| Compound | Case | Theory | d$_{min}$(O-Mo) [Å] | Q$_{Bader}$ of solute O [e] | Voronoi volume of the O solute [Å³] |
|---|---|---|---|---|---|
| interstitial oxygen at the asymmetric 48.9° Σ51 boundary (1 -4 0)/(-10 -2 7) in body-centred cubic molybdenum | site ranked 1 of 121 from the most stable by a learned potential, 0.81 solute atoms per nm² | r2SCAN | 2.10 | -1.24 | 12.4 |